DFT results

* BaSe2S (#113), K_Ba, substitution level 1/8: DFT (r2SCAN) lattice constant a 7.210 angstrom, unit cell dimension c 4.344 angstrom, average distance from the dopant site to its 12 nearest neighbors 3.537 angstrom, change in cell volume per atom 0.269 %
* BiInSb2Se6 (Cm): HSE06+D3 lattice constant a 19.53 angstrom, cell length b 4.017 angstrom, unit cell dimension c 7.047 angstrom, ρ_calc 6.299 g/cc, average nearest-neighbor distance 2.749 angstrom, lattice parameter β (conventional cell) 96.69 °